Calculations on an O atom (bonded to 2 In and 2 Zn at 1.99 to 2.20 Å) in amorphous InGaZnO4 (defect-free, melt-quenched sample 2) with r²SCAN (remark: such values missed their lab check; a learned potential made the glass) yield a quadrupole coupling C_Q of ¹⁷O of 2.96 MHz and a field-gradient asymmetry η of 0.18.
Calculations on an O atom (in C2H8AlHfO3; bonded to H and Hf; accepting an H bond from O) of the adsorbed product of the step Hf-O-H* + AlMe3 → Hf-O-AlMe2* + CH4 (earlier: HfCl4 binds at O-H and loses Cl as HCl, then H2O replaces the grafted group's Cl with OH, releasing HCl (three times)) on α-cristobalite SiO2(101) with 4.9 single silanols per nm² (coverage 0.61 per nm²) with r2SCAN on r2SCAN+rVV10 geometries (remark: the product may have lower forms) yield a Bader charge of O (ground state) of -1.30 e, a Bader charge of O (with the core hole, counting its charge) of -0.78 e and an adsorbate's gain of Bader electrons with the core hole (which overstates the charge transfer) of 0.16.
With PBEsol ΔSCF on r2SCAN+rVV10 geometries, we obtain for a surface Hf atom (bonded to 6 O, and to O of the adsorbate; 2.3 Å below the adsorbate-free surface's top heavy atom; one of 2 alike) beside intact adsorbed MeCHO on amorphous HfO2 with a surface OH density of 6.7 nm⁻² (adsorbed at an areal density of 0.84/nm²) (remark: its lab check passed, but had no case like this; one small patch, and a learned potential made the glass; its calibration, in a metal, may not carry over; a bond of the surface opens; less sure for a transition metal in a compound) a core-level Hf 4f7/2 binding energy (from the vacuum level of the adsorbate-free surface, calibrated to one measured line) of 20.57 eV.
With r²SCAN, we obtain for Mg at the [1-210](10-12) STGB in hcp Ru (tilt axis [1-210], boundary plane (10-12)) (Ru-site substitution at the loosest site, GB area per solute 0.69 nm²) (remark: this method missed its lab check) a segregation energy from a substitutional site in bulk Ru (negative if bound) of -0.59 eV.